First-principles data

- Te(SiMe3)2 adsorbed on bare Cu(111), coverage 0.67 per nm², intact: vdW-DF2 length of the shortest adsorbate-to-surface Te-Cu bond 2.95 Å